Simulation summary

Ni-Pd compound NiPd (P-3m1, No. 164) | GGA-PBE | lattice constant a: 2.681 Å | lattice parameter c: 12.85 Å
InGaSSe (R3m, No. 160), two-dimensional crystal, 2 layers | LDA | cleavage energy: 0.18 J/m²